First-principles data

Compound, Space group, System, Theory, Remark, Result
iron (Fe), Fm-3m, -, PBE, doubtful, density of states within about 0.2 eV of the Fermi level 1.612 states/eV per atom; mean Fermi velocity 3.751 10⁵ m/s
LiCo3C, Pm-3m, -, PBE, -, density of states within about 0.2 eV of the Fermi level 1.003 states/eV per atom; spin polarisation near the Fermi level -81.54 %; largest spin moment on one atom 0.721 μB; shear modulus (Hill average) 92.42 GPa; Young's modulus (Hill average) 237.4 GPa; elastic constant C11 392.6 GPa
hcp cadmium metal, P63/mmc, under biaxial strain of +2% in the (0001) plane, PBE, -, "density of states within about 0.2 eV of the Fermi level 0.324 states/eV per atom; mean in-plane stress, positive in tension 1.518 GPa"
Fe2CoNi, P4/mmm, -, r2SCAN, -, density of states within about 0.2 eV of the Fermi level 0.982 states/eV per atom; spin polarisation near the Fermi level -71.25 %; largest spin moment on one atom 3.079 μB
TiSi2C3, P3m1, -, PBEsol, -, density of states within about 0.2 eV of the Fermi level 0.342 states/eV per atom
ZrSi4C3Ge2, P3m1, -, rVV10, -, density of states within about 0.2 eV of the Fermi level 0.298 states/eV per atom
Ta3W2C5, Immm, under biaxial strain of -0.5% in the (001) plane, PBE, -, "density of states within about 0.2 eV of the Fermi level 0.385 states/eV per atom; energy relative to the unstrained cell 1.127 meV/atom; mean in-plane stress, positive in tension -3.399 GPa"
Ti3Nb2Ru5, P2/m, uniaxial strain ε = +0.8% along [100], AM05, -, density of states within about 0.2 eV of the Fermi level 0.728 states/eV per atom
CoCuAl4, P4/mmm, on the lattice of IrCuAl4, WC, -, density of states within about 0.2 eV of the Fermi level 0.527 states/eV per atom
TiGeSi, Fdd2, uniaxial strain ε = +1.5% along [010], PBEsol, -, "density of states within about 0.2 eV of the Fermi level 0.379 states/eV per atom; energy relative to the unstrained cell 3.741 meV/atom; uniaxial stress, positive in tension 5.207 GPa"
Bi2Te3-type diindium tritelluride, -, -, LDA, -, density of states within about 0.2 eV of the Fermi level 0.295 states/eV per atom
SrHfCu2Sb4, P4mm, external pressure of 2 GPa, rSCAN, -, density of states within about 0.2 eV of the Fermi level 0.346 states/eV per atom